DFT results

Task: estimate the SCAN result for AgZr2C in P63/mmc.
Answer: density of states N(E) averaged over approximately E_F ± 0.2 eV 0.777 states/eV per atom

Q: What does RPBE give for rock-salt InAs in Fm-3m?
A: The density of states N(E) averaged over approximately E_F ± 0.2 eV is 0.621 states/eV per atom and the average Fermi velocity is 7.920 10⁵ m/s.